Task: estimate the r²SCAN result for the Al-La pair (Al$_{Hf}$–La$_{Hf}$) in o-hafnia [Pca2$_1$].
Answer: pairing energy (energy released on pairing) for Al$_{Hf}^{-}$ + La$_{Hf}^{-}$ -> (Al$_{Hf}$–La$_{Hf}$)$^{2-}$ 0.22 eV